First-principles data

Q: What does r2SCAN+rVV10 give for the etch step (*N)SiF3 + CF4(g) → *N(CF3) + SiF4(g) (CF4 breaking the last Si-N back bond; once the site has reacted with 2 HF; the site also has a dative bond) on β-phase Si3N4(0001) with mixed surface termination, 6.0 NH2 plus 6.0 NH per nm² (in-plane supercell area: 1.50 nm2) (remark: the reference surface relaxed to a lower form)?
A: The length of the new N-C bond in the product is 1.38 Å.